First-principles data

Within DFT (LDA), triclinic SeOF2 (space group P1) (at 2 GPa) is found to have a calculated smallest direct gap of 3.308 eV. monoclinic AlInLi2S2Se2 (space group C2) was studied in hybrid DFT (HSE06), where its calculated smallest direct gap equals 3.557 eV. rhombohedral ZnTe (space group R-3m) was studied in r²SCAN+D3(BJ), where its calculated smallest direct gap equals 1.221 eV. When ZnTe (cubic, F-43m) is measured, the band gap is 2.26 eV (300 K). trigonal GeSi3 (space group P-3m1) was studied in M11, where its calculated smallest direct gap equals 5.175 eV. cubic GaLiAg2F6 (space group Fm-3m) was studied in hybrid DFT (HSE06), where its calculated smallest direct gap equals 4.666 eV. Within DFT (r2SCAN), tetragonal CaRbH2F (space group P4/mmm) (+1.6% uniaxial strain along [100]) is found to have a calculated smallest direct gap of 3.571 eV. Within DD-r²SCANH, trigonal Ga2Cd2S5 (space group P-3m1) (on the lattice of Mg2Ga2S5) is found to have a calculated smallest direct gap of 2.162 eV. Within hybrid DFT (HSE06), orthorhombic Zn3HgCdTe5 (space group Imm2) is found to have a calculated smallest direct gap of 1.455 eV.